Computed values

Calculations on the gas-phase oxidative addition Ir(hfac)(CO)2 + H2O → IrH(hfac)(OH)(CO)2 (hfac: hexafluoroacetylacetonate) with ωB97X-D3(BJ) yield a Hirshfeld charge of the iridium atom in the product of 0.29 e.